According to r2SCAN+rVV10, a surface Ga atom (bonded to 3 O, and to F of the adsorbate; 0.1 Å below the adsorbate-free surface's top heavy atom) beside reacted SiF4 (split into F3Si (on Ga and O) and F (on Ga)) on bare β-Ga₂O₃ (010) surface (coverage 0.73 per nm²) (remark: the surface is metastable, as it has a lower form; other products may be lower) has a d_min(Ga–O) of 1.76 Å, a maximum Ga–O bond length of 1.87 Å and a gallium–fluorine bond distance to the adsorbate of 1.94 Å.